{"formula": "Cd2Ga2Sn3", "sg": "P1", "xc": "r²SCAN", "density of states within about 0.4 eV of the Fermi level [states/eV per atom]": 0.413, "energy relative to the P-1 order with 50% unlike pairs [meV/atom]": 3.699}
{"formula": "ZrPt2Se4Te2", "sg": "P3m1", "xc": "SevenNet-l3i5 (machine-learned potential)", "remark": "doubtful: it includes the strain energy of another functional's geometry", "formation energy [eV per atom]": -0.61}
{"formula": "Sr2Bi2S7", "sg": "No. 74", "xc": "r²SCAN", "volume [Å³ per atom]": 26.7}
{"formula": "lithium oxide (Li2O)", "sg": "No. 62", "xc": "mBJ", "calculated smallest direct gap [eV]": 8.090}
{"formula": "Au3VS3Te", "sg": "R3m", "xc": "PBEsol", "lowest optical phonon at the zone centre (negative if imaginary) [cm⁻¹]": 34.76}
{"formula": "anatase titanium dioxide", "case": "-0.5% uniaxial strain along [100]", "xc": "revM06", "calculated smallest direct gap [eV]": 6.148, "median energy of the optical transitions [eV]": 9.976, "observed": "unstrained TiO2 (anatase, I41/amd): smallest direct gap 3.5 eV"}
{"formula": "CaLaFe4Si4", "sg": "P4/mmm", "xc": "r²SCAN", "density [g/cm³]": 5.427, "mean distance to the nearest neighbour [Å]": 2.430, "lattice constant a [Å]": 4.007, "lattice constant c [Å]": 9.810, "mean distance from the Si site to its 4 nearest neighbours [Å]": 2.248}
{"formula": "C46H26Br6N8O12", "sg": "No. 2", "case": "at 1 GPa", "xc": "DD-r2SCANH", "calculated band gap [eV]": 3.21}
{"formula": "TaOsAgO6", "sg": "No. 149", "xc": "r²SCAN", "volume [Å³ per atom]": 12.6}
{"formula": "BaZnHgGa2", "sg": "Imm2", "xc": "PBEsol", "density of states within about 0.2 eV of the Fermi level [states/eV per atom]": 0.414, "shear modulus (Hill average) [GPa]": 28.36, "Young's modulus (Hill average) [GPa]": 72.18, "Poisson's ratio (Hill average)": 0.273, "longitudinal speed of sound in a polycrystal [km/s]": 3.387, "transverse speed of sound in a polycrystal [km/s]": 1.894}
{"formula": "NbGe", "sg": "No. 71", "case": "-0.75% uniaxial strain along [100]", "xc": "BEEF-vdW", "density of states within about 0.2 eV of the Fermi level [states/eV per atom]": 0.304, "mean Fermi velocity [10⁵ m/s]": 3.230}
{"formula": "La2Cu2AlInGa4", "sg": "No. 25", "xc": "r2SCAN+rVV10+SOC", "volume [Å³ per atom]": 19.6}